First-principles data

Within PBE0-D3(BJ)/SMD//B3LYP-D4, Si–O bond cleavage in Si(OH)3-OSiH3 (a cluster model of SiO2) by HF2⁻ in aqueous solution (3 further explicit waters, etchant at 1 mol/L, associative path) (remark: this method missed its lab check; the change with temperature is unreliable) is found to have a log10 of the Eyring rate per bond in s⁻¹ (80 °C, 1 mol/L of etchant) of 4.1.